Computed values

A C atom (in C7H12NOZr; bonded to H, 2 C and Zr; one of 5 alike) of the adsorbed product of the step O-Zr(C5H5)(NMe2)2* + H2O → O-Zr(C5H5)(NMe2)(OH)* + HNMe2 (earlier: ZrCp(NMe2)3 binds at O-H and loses NMe2 as HNMe2) on hydroxyl-covered hexagonal La₂O₃(0001) bearing 10.0 OH groups per square nanometer (coverage 0.83 × 10¹⁴ cm⁻²) was studied in r²SCAN+rVV10 (remark: one of several forms of this termination; the surface is metastable, as it has a lower form; the product may have lower forms), where its d_C-H equals 1.08 Å, its C–C bond length equals 1.41 Å, its d_C-Zr equals 2.67 Å and its z coordinate relative to the highest non-hydrogen atom of the slab without adsorbate equals 3.8 Å. Within r²SCAN+rVV10, the etch reaction NiF2(s) + 2 PMe3(g) → NiF2(PMe3)2(g) of periodic bulk crystal of NiF₂ (space group P42/mnm) is found to have an energy of the overall reaction per atom removed of 0.35 eV. Fe solute in iridium dioxide (space group P4₂/mnm) (Δμi ≤ 0 and vacancy E_f ≥ 0 as the only bounds on the rich limits, no limits from other compounds) was studied in PBEsol on r²SCAN geometries (remark: the same calculation in r2SCAN missed its lab check; this route is in doubt), where its equilibrium activation energy for diffusion by the Ir vacancy mechanism, relative to its most stable site (Ir-rich limit) equals 6.96 eV and its equilibrium activation energy Q for diffusion via Ir vacancies in the O-rich limit, measured from its lowest-energy site equals 4.31 eV. Within PBE0-D3(BJ)/SMD//B3LYP-D4, Si–O bond cleavage in Si(OSiH₃)(OH)₂-OSiH₃ (a cluster model of SiO₂) by F⁻ in aqueous solution (2 added explicit waters, c(etchant) = 1 mol/L, along the associative path) (remark: this method missed its lab check; the change with temperature is unreliable) is found to have a log10 of the Eyring rate constant per bond (s⁻¹) at 80 °C and 1 M etchant of 3.4. Tungsten at the lithium position in LiNbO3-type lithium metatantalate (μi = μi(pure element) for every species) was studied in HSE06 hybrid DFT (remark: an unsure finite-size correction; a hybrid suits this metal reservoir poorly; not checked against measurements), where its midgap formation energy equals -0.06 eV. Within r²SCAN+rVV10//rev-vdW-DF2, HCOO adsorbed on Rh(111) precovered with 1.3 (Cp) per nm² (1.57 nm² cell) (remark: the same calculation in rev-vdW-DF2 missed its lab check on clean surfaces; the slab's lower magnetic state isn't used) is found to have a formation energy taking H₂O(g), CH₄(g) and H₂(g) as reference states of 1.05 eV. Within DD-PBE0 on HSE06 geometries, the complex formed by magnesium at the aluminum position and calcium at the aluminum position in alpha-aluminium oxide (charge -1, spin 1/2, about C1 symmetry, nucleus: Mg with 6 O at 1.91 to 2.21 Å, part of the defect, 1.99 Å from the atom with the most spin) (remark: the isotropic part lacks core polarization) is found to have an A_iso(²⁵Mg) of 3.94 MHz and a ²⁵Mg axial hyperfine parameter b (A∥ = a + 2b) of 0.14 MHz. P on Si's site next to P on Si's site in HfSiO4 (space group I41/amd) (charge 0) was studied in r2SCAN meta-GGA, where its QTAIM charge of a single O atom 1.4 Å away from the defect centre equals -1.45 e, its QTAIM charge of a single O atom 1.6 Å away from the defect centre equals -1.46 e, its QTAIM charge of a single O atom 2.1 Å away from the defect centre equals -1.20 e, its average Bader charge of 2 O atoms 2.4 Å from the defect center equals -1.48 e, its average Bader charge of 2 O atoms 2.7 Å from the defect center equals -1.46 e and its QTAIM charge of a single Hf atom 2.8 Å away from the defect centre equals 2.72 e. Within PBEsol ΔSCF on HSE06 geometries, an O atom (bonded to 2 Si at 1.62 to 1.64 Å and 1 In at 2.48 Å; 5.0 Å from the defect's centre; 0.5 Å into the amorphous SiO2 from the interface) at an O vacancy (charge 0; 2.9 Å into the amorphous SiO2 from the interface) in a stack of bilayer model 2 of a-SiO₂ on top of a-InGaZnO₄ (remark: atoms' shifts narrowly missed their lab check; one small model of the interface; includes a wider rearrangement of the stack; atoms move off their sites; the carrier is trapped on other atoms nearby) is found to have a core-hole screening contribution to the O 1s shift with respect to the same atom in the absence of the defect of 0.68 eV. Within HISS, an O vacancy holding one H in amorphous In-Sn oxide (In:Sn = 1:1) (5 sampled sites that can trap electrons, Fermi level at the conduction band minimum) (remark: a learned potential made the glass; not checked against measurements) is found to have a site fraction with stable q = +1 of 100 %. Within r²SCAN+rVV10, the band of the rock of CH2 bonded to C and Si (mixed with the rock of CH2 bonded to two C; the lower in wavenumber of 2 such; one mode per cell) at the reacting site after the step O-H* + Si(nPr)Cl3 → O-Si(nPr)Cl2* + HCl on OH-covered monoclinic HfO₂(1̄11) (2.3 terminal OH nm⁻², 2.3 bridging OH nm⁻²) (A_cell = 1.3 nm²) (remark: the product may have lower forms) is found to have a participation of the named motion in the band of 43 %. Within DD-r²SCAN, Sc on Mg's site in MgO (space group Fm-3m) (net spin 0 μB at charge +1 and 1 μB at charge 0) is found to have a (+/0) charge transition level above the VBM of 7.32 eV and a (+/0) charge transition level below the CBM of 1.30 eV. Within HSE06 on r²SCAN geometries, an O atom (bonded to 4 In; 3.42 Å from the defect) at interstitial H (charge -1; as a hydroxyl; nearest metals In at 2.6 Å, In at 2.6 Å, In at 2.7 Å, In at 2.8 Å and In at 3.1 Å) in a-In–Ga–Zn–O with cation ratio In:Ga:Zn = 10:1:1 (remark: such values missed their lab check; a learned potential made the glass; it may ionize in a larger cell; metals trap two of the electrons, and in HSE06 such forms are almost never as stable as charge +1) is found to have an oxygen-17 quadrupolar coupling C_Q of -2.22 MHz. N on O's site in amorphous Ga-Zn oxide (Ga:Zn = 1:1) (mean over sites, Fermi level at the conduction band minimum, against ½N2 and ½O2) was studied in HSE06 hybrid DFT (remark: a learned potential made the glass; not checked against measurements, and a related check on crystals missed; a single hole may be bound too weakly), where its ΔEf (charge 0) equals 4.62 eV. Within r²SCAN with half a core hole, the mean spectrum of 8 random O atoms in In-Ga-O in the amorphous phase (In:Ga at. ratio 2:1) (pristine structure from quench run 5, 1 eV line broadening, absolute energy scale set by the measured peak of ZnO) (remark: not checked against measurements; a learned potential made the glass) is found to have a maximum cross-section σ_max of the 1st of 2 O K-edge absorption peaks of 1.02 Mb and an O K-edge XANES peak height (absolute cross section, 2nd of 2 peaks) of 0.85 Mb. Tellurium at the sulfur position in cubic cadmium(II) sulfide (space group F4̄3m) (μi = μi(pure element) for every species) was studied in r²SCAN with HSE06 band edges (remark: not checked against measurements), where its midgap formation energy equals 0.77 eV and its preferred defect charge q with the electron chemical potential at mid-gap equals 0.00 e. An H atom (of a hydroxyl; nearest O at 0.972 and 2.17 Å; its O has Ga at 1.89 Å (which has 4 O), Ga at 1.92 Å (5 O)) at interstitial H (charge -1; as a hydroxyl; nearest metals Ga at 2.6 Å, Ga at 2.6 Å, Ga at 2.8 Å, Ga at 3.4 Å and Zn at 3.4 Å) in a-In–Ga–Zn–O with cation ratio In:Ga:Zn = 2:3:1 was studied in LAK on r²SCAN geometries (remark: such values missed their lab check, which had only other elements; a learned potential made the glass; it may ionize in a larger cell; metals trap two of the electrons, and in HSE06 such forms are almost never as stable as charge +1), where its electric quadrupole coupling constant C_Q of the ²H nucleus equals 0.274 MHz and its asymmetry ηQ of the quadrupole coupling tensor equals 0.07. Within DLPNO-CCSD(T)/CBS//B3LYP-D4 plus ωB97M-V/SMD solvation, the aqueous reaction CH3C(O)OOH + SiH2(NH2)2 → CH3COOH + SiH(OH)(NH2)2 (undissociated molecules at 1 mol/L in pure water, no explicit solvent) (remark: checked against only a few measurements) is found to have a Gibbs free energy change for the reaction at 25 °C of -458.7 kJ/mol. Within r²SCAN-D4/SMD//B3LYP-D4 with no outer waters, the aqueous conversion of [Ni(NH2OH)(OH)(H2O)4]⁺ (octahedral, triplet, ligand bound by 1 amine N, protonated at O on N) to [Ni(NH2OH)(OH)(H2O)4]⁺ (octahedral, triplet, ligand bound by 1 O on N, protonated at amine N) (ligand, in any protonation state: hydroxylamine) (remark: not checked against measurements) is found to have a Gibbs energy change under standard-state conditions at 25 °C of 20.7 kJ/mol. Within HSE06 hybrid DFT, the complex formed by a vacancy on the oxygen sublattice and copper at the zinc position in zinc(II) oxide (charge 0, spin 1/2, about Cs symmetry, nucleus: Zn with 4 O at 1.96 to 2.00 Å, 3.19 Å from the atom with the most spin) (remark: this charge is never the stable one; the isotropic part lacks core polarization) is found to have a principal component of A(⁶⁷Zn) with the smallest absolute value of -0.78 MHz, a ⁶⁷Zn HFC tensor eigenvalue of intermediate magnitude of -1.31 MHz and a ⁶⁷Zn principal hyperfine coupling constant (largest in magnitude) of -2.17 MHz. A pair of substitutional aluminum (replacing ruthenium) and interstitial nitrogen atoms in ruthenium metal (space group P6₃/mmc) (96-site cell, d_pair = 3.36 Å, 3 host neighbors in common, CN(N–Ru) = 6) was studied in r2SCAN meta-GGA, where its shortest N-Ru interatomic distance equals 1.99 Å. Within PBEsol on r²SCAN+rVV10 geometries, a short-circuited HfN(111)/Ga₀.₆₇Sc₀.₃₃N(0001)/HfN(111) capacitor with a wurtzite film and Hf-terminated electrodes (8 cation monolayers, zigzag-chain minority-cation order, rs-HfN epitaxially strained to the film, single-domain state) (remark: not checked against measurements; an interface reacted; sensitive to the k-mesh) is found to have a normal component of the electric field within the film (negative if directed against the polarisation) of -1.5 MV/cm. Within r²SCAN on HSE06 geometries, the complex formed by an interstitial hydrogen atom and phosphorus at the silicon position in zircon (ZrSiO₄) (charge -1, spin 1/2, about C1 symmetry, nucleus: Zr with 8 O at 2.20 to 2.36 Å, with the most spin) (remark: hardly checked against measurements for such a metal; this charge is never the stable one; much of the isotropic part may be the PAW potential's error; the isotropic part is numerically unsure by about 3 MHz; the orbital term is left out, and may be large; the isotropic part lacks core polarization; in a test radical the isotropic part was over 25% off the all-electron value) is found to have an isotropic component of the ⁹¹Zr hyperfine tensor of 162 MHz. An In atom (neighbours O at 2.07, 2.08, 2.09 and 2.13 Å; nearest metal Zn at 3.22 Å; 2.43 Å from the defect) at an O vacancy (charge +2; the missing O was bonded to 3 In; nearest metals In at 2.4 Å, In at 2.5 Å, Zn at 2.8 Å, In at 3.2 Å and In at 3.4 Å) in amorphous In-Zn oxide (In:Zn = 2:1) was studied in LAK ΔSCF on r²SCAN geometries (remark: not checked against measurements; a learned potential made the glass; without the cell's charged background, about 0.2 eV higher per unit of positive charge), where its In 3d core-level binding energy shift relative to the In average in the defect-free film equals 0.42 eV.